{"formula": "WIr", "sg": "P4/mmm", "case": "(110) surface, 7.8 Å film", "xc": "r2SCAN", "work function [eV]": 4.88}
{"formula": "Mg4AlSn", "sg": "P4/mmm", "case": "(101) surface, 15.4 Å film", "xc": "PBEsol", "work function [eV]": 3.67}
{"formula": "monoclinic FeRhS4", "sg": "P21/c", "case": "(010) slab, 8.2 Å slab", "xc": "PBEsol", "work function [eV]": 4.86}
{"formula": "Pd4Ag3", "case": "(101) film, about 8 Å thick ({771} on the underlying cubic axes)", "xc": "PBEsol", "work function [eV]": 4.72}
{"formula": "tetragonal Co4PtAl5", "sg": "P4/mmm", "case": "(110) slab, 5.9 Å slab", "xc": "PBEsol", "work function [eV]": 4.89}
{"formula": "monoclinic Sc3SbSe2", "sg": "C2/c", "case": "(010) slab, 5.9 Å slab", "xc": "r2SCAN+SOC", "work function [eV]": 3.77}
{"formula": "orthorhombic NbRhPt3", "sg": "Cmcm", "case": "(001) slab, 3.9 Å slab", "xc": "PBEsol", "work function [eV]": 5.20}
{"formula": "trigonal CoAuCu4Sn6", "sg": "P-3m1", "case": "(10-10) slab, 10.6 Å slab", "xc": "HSE06", "work function [eV]": 4.31}
{"formula": "hexagonal Zr2SbP", "sg": "P63/mmc", "case": "(11-20) slab, 9.5 Å slab", "xc": "PBEsol", "work function [eV]": 4.02}
{"formula": "orthorhombic PdIn2", "sg": "Fddd", "case": "(010) slab, 4.9 Å slab", "xc": "WC", "work function [eV]": 4.04}
{"formula": "orthorhombic Sc6ZnAl5", "sg": "Cmmm", "case": "(010) slab, 21.2 Å slab", "xc": "HSE06", "work function [eV]": 3.84}
{"formula": "monoclinic Ca2La3Ir2", "sg": "C2/m", "case": "(110) slab, 7.5 Å slab", "xc": "r2SCAN", "work function [eV]": 2.78}